[DFT-r2SCAN] N dangling bond (backed by three Ga) with added H near the interface of Al2O3 on GaN(0001), N-face GaN(000-1)/Al2O3, interface no. 2, 1.2 Å on the GaN side (remark: one site in one model; this method missed its lab check): equilibrium N-H bond length, charge state 0 = 1.022 angstrom, harmonic wavenumber of the N-H stretching vibration for charge state 0 = 3422 cm^-1, N-H stretch wavenumber with anharmonic correction, charge 0 = 3274 cm^-1, harmonic N–deuterium stretch wavenumber, q = 0 = 2501 cm^-1, anharmonic N-deuterium stretching vibrational frequency in the 0 charge state = 2421 cm^-1
[HISS] interstitial H in amorphous InGaZnO4 of low density (4.75 g/cm³), 168-atom sample no. 7, Fermi level at the conduction band minimum, against ½H2 (remark: a learned potential made the glass; the activation energy is too high, to judge by measurements): formation energy of the most stable site plus percolation barrier for migration, charge +1 = 0.93 eV
[HSE06 ΔSCF on r2SCAN+rVV10 geometries] α-cristobalite SiO2 (101) with silanol number αOH = 4.9 nm⁻² (single silanols), C atom (in a molecule with no bond to the surface; bonded to 3 H and C; one of 2 alike) of intact adsorbed SiMe3(NEt2), adsorbed at a surface density of 0.61 × 10¹⁴ per cm² (remark: not checked against measurements): core-level C 1s binding-energy shift (relative to C bonded to 3 H and C in gaseous SiMe3(NEt2)) = -0.01 eV
[r2SCAN+rVV10] single-layer NbOCl2 with the NbOI2-type structure, at -2% strain along the halogen-bridged axis with the other axis held, uniform polarization reversal at fixed lattice, s is the path length over all atoms (remark: not checked against measurements): energy relative to the start at s = 0.04 Å = 2.8 meV per 8-atom cell, energy relative to the start at s = 0.1 Å = 13.9 meV per 8-atom cell, energy relative to the start at s = 0.15 Å = 22.4 meV per 8-atom cell, energy relative to the start at s = 0.22 Å = 13.7 meV per 8-atom cell, energy relative to the start at s = 0.27 Å = 11.1 meV per 8-atom cell
[r2SCAN+rVV10] a free-standing (001) film of 8 cation layers cut from polar orthorhombic (Pca21) Hf0.5Zr0.5O2, polar axis c, Hf and Zr in alternate planes, with 1 × (F⁻ added on the positive face and O replaced by F on the negative face) per 26 Å² cell (remark: not checked against measurements): surface energy per unit area (mean of both faces, relative to the crystal and free HF and H2O at 0 K) = 1.27 J m-2, total energy referenced to the monoclinic (P21/c) bulk crystal and isolated HF and H2O at T = 0 K = 301.9 meV per cation, bulk energy of the parent phase with respect to monoclinic P21/c bulk = 39.3 meV per cation, ΔE_vac (P+ surface minus P− surface) = -0.79 eV
[rev-vdW-DF2] reaction HMe-amd* → Me-amd* + H* on Si-terminated CoSi2(111), HMe-amd: N,N'-dimethylacetamidine, Me-amd: N,N'-dimethylacetamidinate (remark: not checked against measurements): ΔrE for separately adsorbed species = -0.36 eV
[HISS] monoclinic HfO2 [P21/c], Sn on Hf's site next to a vacancy of O, on the O site with 3 Hf neighbours at a mean 2.08 Å, net spin 1 μB at charge -1 and 0 μB at charge -2 (remark: the host also self-traps holes; such values missed their lab check): PL band width W(0 K) for hole capture by the -2 state = 0.47 eV
[optB88-vdW//r2SCAN+rVV10] bare Ru(0001), reaction RuO4 → RuO3* + O* at a full inhibitor layer of trimethylamine (bound by NMe3 → C3H8N* + ½ H2; 3.2 per nm²), less one molecule per cell,, 1.57 nm² cell (remark: not checked against measurements; its electronic state is in doubt): ΔE_rxn (separated reactants → adsorbed products) = -4.83 eV
[scalar-relativistic LDA] isolated system of one neutral helium atom and one neutral osmium atom, lowest-lying state found, measured from the free-atom dissociation limit (remark: not checked against measurements): pair potential V(r) at r = 0.1 Å = 9337.1 eV, pair potential V(r) at r = 0.125 Å = 6374.8 eV, pair potential V(r) at r = 0.15 Å = 4547.8 eV, pair potential V(r) at r = 0.2 Å = 2517.0 eV, pair potential V(r) at r = 0.25 Å = 1529.5 eV, pair potential V(r) at r = 0.3 Å = 1000.5 eV
[ωB97M-V//ωB97X-D3(BJ)] gas-phase dissociation Ir(Me-amd)(CO) → Ir(Me-amd) + CO, Me-amd: N,N'-dimethylacetamidinato (remark: not checked against measurements; far from the other functionals): bond strength (BDE, 0 K) = 3.00 eV
[harmonic transition-state theory on rev-vdW-DF2] reaction NH2* + NH* → NH3* + N* on N/Ti-terminated TiN(100) (remark: this method missed its lab check on barriers): log10(kf/s⁻¹) at 200 °C, per site at unit coverages = 3.1, log10(kf/s⁻¹) at 300 °C, per site at unit coverages = 4.5, log10(kf/s⁻¹) at 400 °C, per site at unit coverages = 5.5
[DFT-r2SCAN] amorphous indium gallium oxide with an atomic In:Ga ratio of 1:1, O atom (bonded to 1 In and 2 Ga; 3.99 Å from the defect) at an O vacancy (charge 0; the missing O was bonded to 3 In; nearest metals In at 1.8 Å, In at 2.0 Å, In at 2.0 Å, Ga at 3.2 Å and In at 3.6 Å) (remark: not checked against measurements; a learned potential made the glass; with the core hole its sign may differ): initial-state ΔBE(O 1s) vs. the O mean in the defect-free film = -0.27 eV, change in the atom's initial-state O 1s binding energy on introducing the defect = -0.10 eV
[ωB97M-V//ωB97X-D3(BJ)] gas-phase dissociation ZnCpEt⁻ (rearranged) → ZnCp⁻ + C2H5 (remark: not checked against measurements; the ion is at best metastable): ΔE_diss(0 K) = 0.80 eV
[ωB97M-V/C-PCM//B3LYP-D4] Si–O scission by 2 HF(aq) in the Si(OSiH3)2F-OSiH3 cluster representing SiO2, microsolvated by 3 additional H2O, c(preassociated etchant) = 1 mol/L, associative path (remark: this method missed its lab check): Gibbs free energy change from the separated reactants to the product complex at 25 °C = 36.1 kJ/mol
[r2SCAN+rVV10//rev-vdW-DF2] the reaction (CH3)3CN* → CH3C(CH2)(CH3)N* + H* on Al-terminated Al3Ta(110) (remark: the same calculation in rev-vdW-DF2 missed its lab check): forward activation barrier from the adsorbed reactant = 1.98 eV
[optB86b-vdW] 180°-twisted heterobilayer of HfSe2 atop ZrSe2 with the stacking sequence AbC BaC, stacking notation starts at the bottom, capitals mark anions, common in-plane lattice imposed on the layers (remark: not checked against measurements): VB edge position relative to E_vac on the upper side = -5.649 eV, conduction band minimum relative to the top vacuum level = -5.369 eV